compound, symmetry, theory, result
CdBeSe2, I-42d, r²SCAN+rVV10, density 5.28 g/cm³; energy above competing phases 22 meV/atom; cohesive energy 3.46 eV/atom
HfS6Zr, "Pm, No. 6", rev-vdW-DF2, density 4.67 g/cm³; energy above competing phases 0 meV/atom